According to SevenNet-0 (machine-learned potential), trigonal CrNbTaBa3O9 (P3m1) (remark: doubtful: the cell and its end members may not have kept one structure) has an excess enthalpy over a mechanical mixture of P-3m1 Ba3Ta2CrO9 and P-3m1 Ba3Nb2CrO9 of 1.408 meV/atom.